Calculated properties

crystal	space group	functional	result	observed
KLiCoO2	C2/m	r²SCAN	largest local magnetic moment (spin contribution) 2.490 Bohr magnetons	-
Pt4S3Se3Te2	No. 6	PBE+D3(BJ)	atomic volume 20.6 Å^3/atom	-
palladium	-	PBEsol	K0 208 GPa	bulk modulus = 187 GPa (fcc, 298 K, annealed)
Pb2ZnI6	No. 156	LDA	harmonic average of the effective mass of holes over crystal directions 0.588 m_0	-